First-principles data

Task: estimate the r2SCAN with HSE06 band edges result for an erbium atom occupying a carbon lattice site in 4H-silicon carbide [P6₃mc] (2a site, CN = 4 (Si), d_avg = 1.89 Å) (remark: an unsure finite-size correction; the host's gap may be too narrow; this method missed its lab check; 4f levels left out).
Answer: (3+/4+) level relative to the valence band maximum 0.64 eV, (3+/4+) level's depth below the conduction band minimum 2.49 eV, (2+/3+) level relative to the valence band maximum 1.26 eV and (2+/3+) level's depth below the conduction band minimum 1.88 eV

Task: estimate the r2SCAN ΔSCF on r2SCAN+rVV10 geometries result for a surface O atom (bonded to H and 2 Zn; accepting an H bond from O; 0.1 Å above the adsorbate-free surface's top heavy atom) beside the adsorbed product of the step O-H* + Hf(NMe2)4 → O-Hf(NMe2)3* + HNMe2 on hydroxylated wurtzite ZnO(0001), with 5.6 bridging OH per nm² (coverage 0.92 per nm²) (remark: its lab check passed, but had no case like this; the slab has an unscreened polarization field; the slab's own field lowers the top's lines by roughly 0.2 eV against the substrate's; the product may have lower forms).
Answer: O 1s XPS binding energy referred to the vacuum level of the surface before adsorption and calibrated to a single measured peak 534.67 eV, O 1s core-level shift with respect to the substrate line 1.40 eV and initial-state contribution to the substrate-referenced oxygen 1s binding-energy shift 0.42 eV

Task: estimate the DFT (r2SCAN) result for the As-C pair (As_Si–Cᵢ) in c-silicon (charge -1, Cs symmetry).
Answer: average C–Si bond length (2 bonds of the defect C, 64-site supercell, single k-point) 1.807 angstrom and net integrated spin magnetization 0 Bohr magnetons

Task: estimate the DFT (r2SCAN) result for Si₃Ge (P-4m2) doped with arsenic to 7.5×10²⁰ cm⁻³ (6.25% of the germanium sites) (ordered alloy, periodic array of neutral dopants, at the undoped r2SCAN lattice, no spin-orbit coupling) (remark: the same calculation in HSE06 missed its lab check; the sampled k-points may miss some valleys).
Answer: Fermi level relative to the valence band maximum 0.945 eV, electron optical effective mass 0.448 m0 and bare plasma energy 1.52 eV

Task: estimate the r2SCAN+rVV10 result for the reaction HfCl4 → HfCl3* + Cl* at a full inhibitor layer of benzotriazole (bound by benzotriazole → C6H5N3*; 2.0 per nm²), less one molecule per cell, on bare W(110) (1.48 nm² cell) (remark: not checked against measurements).
Answer: E_TS relative to the separated reactants -2.78 eV, activation energy from the adsorbed state 0.45 eV, shift of the transition-state energy by the inhibitor, inhibited less uninhibited surface, each at its best site 0.24 eV and energy of the adsorbed products relative to the separated reactants -2.83 eV

Q: What does r2SCAN+rVV10 give for the reaction [C5H7O2]* + AlMe2(OiPr) → Me* + [C5H7O2]AlMe(OiPr)* (AlMe2(OiPr) = isopropoxodimethylaluminium) at a full inhibitor layer of acetylacetone (enol) (bound by Hacac + OH* → C5H7O2* + H2O; 3.6 per nm²), less one molecule per cell, on a-Al₂O₃ with a surface OH coverage of 7.2 per nm² (1.11 nm² cell) (remark: not checked against measurements; a higher saddle may lie on the way; one patch of a glass that a learned potential made; the slab has a lower form)?
A: The E_TS relative to the separated reactants is -0.16 eV and the activation energy from the adsorbed state is 1.31 eV.

Q: What does optB86b-vdW on r2SCAN geometries give for Ta migration by the vacancy mechanism in NiAl [Pm-3m] (on Ni's site, paired with a vacancy of Ni) (remark: not checked against measurements)?
A: The vacancy–solute binding energy, positive for attraction is 0.17 eV.

Task: estimate the r2SCAN+rVV10 result for the reaction Hf(NMe2)4 → C8H23HfN4* + H* (by C-H scission; Hf(NMe2)4 = tetrakis(dimethylamido)hafnium) at a full inhibitor layer of acetylacetone (enol) (bound by Hacac → C5H7O2* + ½ H2; 3.3 per nm²) on clean Mo(110) (1.54 nm² cell) (remark: not checked against measurements).
Answer: E_TS relative to the separated reactants 1.58 eV, activation energy from the adsorbed state 2.34 eV and shift of the transition-state energy by the inhibitor, inhibited less uninhibited surface, each at its best site 4.83 eV